Computed values

Task: estimate the r2SCAN+rVV10 result for Mo(CO)6 adsorbed on a full inhibitor layer of benzenethiol (bound by PhSH → C6H5S* + ½ H2; 2.8 per nm²) on bare TiN(100) (1.78 nm² cell) (remark: its electronic state is in doubt).
Answer: shortest O–H distance between the molecule and an inhibitor (O in the molecule, H in the inhibitor) 2.60 Å, precursor Mo height relative to the top of the undisturbed layer (highest heavy atom) 1.2 Å and net Bader charge of the adsorbed molecule -0.04 e

Q: What does r2SCAN+rVV10 give for tricarbonyl(trimethylenemethane)ruthenium adsorbed on a full inhibitor layer of butyl(dimethylamino)dimethylsilane (bound by SiMe2(nBu)(NMe2) → SiC8H20N* + ½ H2; 1.9 per nm²) on bare Ru(0001) surface (1.57 nm² supercell) (remark: it binds more strongly between the inhibitors)?
A: The shortest O–H distance between the molecule and an inhibitor (O in the molecule, H in the inhibitor) is 2.53 Å, the precursor Ru height relative to the top of the undisturbed layer (highest heavy atom) is 0.0 Å and the net Bader charge of the adsorbed molecule is -0.03 e.

Task: estimate the r2SCAN+rVV10 result for tricarbonyl(trimethylenemethane)ruthenium adsorbed on a full inhibitor layer of p-toluidine (bound by toluidine → C7H8N* + ½ H2; 4.0 per nm²), less one molecule per cell, on bare Cu(111) surface (1.48 nm² supercell).
Answer: shortest O–H distance between the molecule and an inhibitor (O in the molecule, H in the inhibitor) 2.58 Å, precursor Ru height relative to the top of the undisturbed layer (highest heavy atom) 0.9 Å and net Bader charge of the adsorbed molecule -0.02 e